Task: estimate the DFT-r2SCAN result for NiPt2Ge (Fmmm).
Answer: interband ε2 (0.5 eV) 58, interband ε2 (0.75 eV) 42, interband ε2 (1 eV) 39, interband ε2 (1.25 eV) 42, interband ε2 (1.5 eV) 41 and interband ε2 (2 eV) 30

Task: estimate the r²SCAN+rVV10 result for Pu2SbTe (P4/mmm).
Answer: volume 31.4 Å³ per atom

Q: What does DFT-r2SCAN give for VPtGe (P21/m)?
A: The elastic constant (C44) is 103 GPa, the elastic constant (C55) is 82.3 GPa, the elastic constant (C66) is 84.0 GPa, the elastic constant (C15) is -6.6 GPa, the elastic constant (C25) is 1.1 GPa and the elastic constant (C35) is -19.6 GPa.

Q: What does DFT-r2SCAN give for Cu2Pd2LaCa (P-3m1)?
A: The mean Bader basin volume (Ca) is 14.0 Å³, the mean Bader basin volume (La) is 21.8 Å³, the mean Bader basin volume (Pd) is 25.8 Å³ and the mean Bader basin volume (Cu) is 18.9 Å³.

Q: What does DFT-r2SCAN give for PdTaTi (P4/nmm)?
A: The interband ε2 (3 eV) is 17 and the interband ε2 (5 eV) is 9.9.

Q: What does DFT-r2SCAN give for Zn2LiNaF8 (C2/m)?
A: The distance to the next valence band of its spin is 0.00 eV.

Task: estimate the DFT-r2SCAN result for In3Mg2Sr3 (Cmcm).
Answer: nearest neighbours (Mg–In) 2.94 Å and nearest neighbours (Sr–In) 3.50 Å

Task: estimate the DFT-r2SCAN result for PtIrCoTa (Pmmm).
Answer: volume 14.3 Å³ per atom

Q: What does DFT-r2SCAN give for Nb3CuC (Cmcm)?
A: The states at the Fermi level per eV per atom of its element (Nb 4d) is 1.11, the states at the Fermi level per eV per atom of its element (Cu 3d) is 0.30 and the states at the Fermi level per eV per atom of its element (C 2p) is 0.074.

Task: estimate the DFT-HSE06 result for LiNa2AsS4 (I-42m).
Answer: calculated least direct gap 2.72 eV and calculated band gap with spin-orbit coupling 2.70 eV

Q: What does DFT-r2SCAN give for Al2BaSiS6 (P1)?
A: The elastic constant (C11) is 75.9 GPa, the elastic constant (C12) is 22.5 GPa, the elastic constant (C13) is 11.2 GPa, the elastic constant (C22) is 74.7 GPa, the elastic constant (C23) is 21.6 GPa and the elastic constant (C33) is 76.0 GPa.

Task: estimate the DFT-r2SCAN result for PuFeTl2O8 (P-1).
Answer: effective density of valence states at 300 K 2.6e+20 per cm³, distance to the next valence band of its spin 0.50 eV and distance to the valence top of the other spin 0.42 eV

Q: What does DFT-r2SCAN give for RuTiAs (Pnma)?
A: The mean Bader basin volume (Ti) is 10.4 Å³, the mean Bader basin volume (Ru) is 17.3 Å³ and the mean Bader basin volume (As) is 17.1 Å³.

Task: estimate the DFT-r2SCAN result for NiMn2Hf3 (P4/mmm).
Answer: resistivity times mean free path along worst axis 20.1 ×10⁻¹⁶ Ω m² and spin polarisation of current 1 %

Task: estimate the r²SCAN+U result for V2MnMgO6 (Cm).
Answer: volume 12.6 Å³ per atom

Q: What does DFT-HSE06 give for Al10Si2O19 (Cmc21)?
A: The calculated band gap is 5.33 eV.